Simulation summary

Within PBEsol, Gd3As2Bi (P-3m1) is found to have a density of 8.677 g/cm³, a mean distance to the nearest neighbour of 2.942 Å, a lattice constant a of 4.182 Å, a lattice constant c of 10.49 Å and a mean distance from the Gd site to its 6 nearest neighbours of 2.984 Å.
PtNi₂Si₄ (R-3m) (at 6 GPa) was studied in r2SCAN, where its volume equals 13 Å³/atom.
Within PBEsol, Sr4SnTe5 (R-3m) is found to have a volume of 35 Å³/atom.
Within r2SCAN+D3(BJ), BaBiPO₆ (P312) is found to have an energy of formation of -2.0 eV/atom.
ZnWO4 (P2/c) (+1.2% uniaxial strain along [001]) was studied in r2SCAN, where its energy relative to the unstrained cell equals 1.038 meV/atom and its uniaxial stress, positive in tension equals 2.534 GPa.
Cd4ZnS4Te (Imm2) was studied in GAM, where its energy of formation equals -0.5 eV/atom.
SrZrP2O8 (C2/m) was studied in HSE06, where its calculated smallest direct gap equals 5.913 eV.
Within HSE06, Mg2SiO4 (P-3m1) (+3.6% uniaxial strain along [11-20], other dimensions held) is found to have a calculated band gap of 6.4 eV. As measured, unstrained Mg2SiO4 (forsterite, Pnma) has a band gap of 8.8 eV.
HfZrTa₂Ge₂ (I4mm) was studied in r2SCAN+SOC, where its energy of formation equals -0.7 eV/atom.
MgHfRuCu (F-43m) was studied in HSE06, where its energy of formation equals -0.3 eV/atom.
Mo₂Ru₃Ir₂Rh (Amm2) was studied in PET-OMat-S (machine-learned potential), where its shear modulus (Hill average) equals 161.8 GPa, its Young's modulus (Hill average) equals 408.7 GPa, its Poisson's ratio (Hill average) equals 0.263, its longitudinal speed of sound in a polycrystal equals 5.945 km/s, its transverse speed of sound in a polycrystal equals 3.373 km/s and its elastic Debye temperature equals 459.6 K.
ordered HgSe₀.₂₅Te₀.₇₅ (I-42m) was studied in LDA, where its calculated band gap equals 0.0 eV.